First-principles data

Task: estimate the PBEsol on r2SCAN geometries result for substitutional Tl on the Pd site in amorphous Pd78Cu6Si16 (unweighted average over sites) (remark: not checked against measurements; a learned potential made the glass; sites were chosen for an easy hop of the host's atom).
Answer: E_bind to an adjacent Pd vacancy (> 0 for attraction) 0.27 eV

Task: estimate the PBEsol on r2SCAN geometries result for substitutional Bi on the Pd site in amorphous Pd78Cu6Si16 (unweighted average over sites) (remark: not checked against measurements; a learned potential made the glass; only 2 sites gave a value; sites were chosen for an easy hop of the host's atom).
Answer: E_bind to an adjacent Pd vacancy (> 0 for attraction) 0.28 eV and hopping barrier to a neighbouring vacant Pd site 0.63 eV